the reaction Ru(Me-amd)2(CO)2(g) + 2 BH3(g) → Ru(s) + 2 BH2N(C(CH3)(NCH3))(CH3)(g) + 2 CO(g) + H2(g), Me-amd: N,N'-dimethylacetamidinate by RPBE//rev-vdW-DF2 (remark: this method missed its lab check, putting depositions too far uphill) => reaction energy from total electronic energies -1.71 eV, ΔrG at 200 °C, pi = 1 bar for every gas -3.06 eV, ΔrG at 300 °C, pi = 1 bar for every gas -3.33 eV, ΔrG at 400 °C, pi = 1 bar for every gas -3.58 eV
reaction RhCl(PF3)2(g) + 1/2 H2O(g) → Rh(s) + 2 PF3(g) + 1/4 O2(g) + HCl(g) by r²SCAN+rVV10//rev-vdW-DF2 (remark: this method missed its lab check, putting depositions too far uphill) => reaction energy from total electronic energies 1.60 eV, ΔrG at 200 °C, pi = 1 bar for every gas 0.24 eV, ΔrG at 300 °C, pi = 1 bar for every gas 0.00 eV, ΔrG at 400 °C, pi = 1 bar for every gas -0.24 eV